With r2SCAN+rVV10, we obtain for monoclinic ClI3Pt (Cc) an atomic volume of 33 Å³ per atom. Calculations on orthorhombic AcPdSSe2Y (Cmcm) with HSE06 hybrid DFT yield a calculated bandgap of 1.2 eV.